Computed values

[r2SCAN+rVV10] Cd1 Ge1 Se3 (I-42d, #122), Ag_i defect: binding energy of a single interstitial Ag atom = -0.68 eV, ΔV_rel(Ag_i) = 27.4 Å3, M_tot(host cell + one Ag atom) − M_tot(host cell) = 0.00 μB